{"formula": "clean (101)-oriented anatase-type TiO2 surface", "case": "intact adsorbed SiH2Cl2, adsorbate coverage of 0.86 per nm²", "xc": "r2SCAN on r2SCAN+rVV10 geometries", "remark": "at best metastable, as a reacted form is lower", "vacuum-level shift upon adsorption (vs. the adsorbate-free surface) [eV]": -0.58}